ωB97X-D3(BJ) run on gaseous V(O)H3⁻, doublet, anion of: trihydridooxovanadium finished: zero-point energy = 0.513 eV, lowest harmonic wavenumber ν̃_min = 215 cm^-1, maximum harmonic vibrational wavenumber = 1674 cm^-1